Crystal, Symmetry, Case, Method, Remark, E_form [eV]
Ba2FeTaO6, P4/mmm, "neutral O vacancy (next to 1 Fe and 1 Ta), 30-atom cell, from the pure elements", DFT-PBEsol, not the ground state, 4.2
ordered Hf0.5Ti0.5S1.25Se0.75, Pm, "neutral sulfur monovacancy (site 4 of 5), 24-atom host supercell, chemical potentials taken from the elemental phases", rVV10, -, 3.7
TaTiMo2Al12, I4/mmm, "neutral Ta-on-Mo antisite, 32-atom cell, from the pure elements", rev-vdW-DF2, doubtful: it includes the strain energy of another functional's geometry, -0.2
Hf5YN6, C2/m, "neutral hafnium monovacancy (site 2 of 3), 36-atom host supercell, chemical potentials taken from the elemental phases", r2SCAN+D3(BJ), doubtful: it includes the strain energy of another functional's geometry, 1.8
GaRu, P4/mmm, "neutral ruthenium monovacancy, biaxially strained by -1.5% in the (001) plane, supercell of 32 atoms, gallium-rich", SOGGA11, doubtful: it includes the strain energy of another functional's geometry, -0.4
ordered Sn0.25Ge0.75Se0.875Te0.125, Pm, "neutral tellurium self-interstitial, 32-atom host supercell, chemical potentials taken from the elemental phases", revTPSS, doubtful: it includes the strain energy of another functional's geometry, 1.7
InGa7P8, Amm2, "neutral Ga vacancy (site 3 of 4), 32-atom cell, from the pure elements", DFT-r2SCAN, -, 4.7
Ni3Rh3Nb2, Pmmm, "neutral nickel-on-rhodium antisite (site 1 of 3), 32-atom host supercell, chemical potentials taken from the elemental phases", r2SCAN+rVV10, -, 0.5
YPd4Zn8, C2/m, "neutral Zn vacancy (site 2 of 4), 26-atom cell, from the pure elements", DFT-r2SCAN, -, 0.9
Pt4HfSe10, P-3m1, "neutral selenium monovacancy (site 1 of 5), 45-atom host supercell, chemical potentials taken from the elemental phases", rVV10, -, 1.8
Cu4PdNb, F-43m, "neutral palladium monovacancy, 24-atom host supercell, chemical potentials taken from the elemental phases", OFR2, doubtful: it includes the strain energy of another functional's geometry, 3.1
AlCu2Pt, C2/m, "neutral copper-on-aluminum antisite, 36-atom host supercell, chemical potentials taken from the elemental phases", DFT-PBEsol, -, 1.0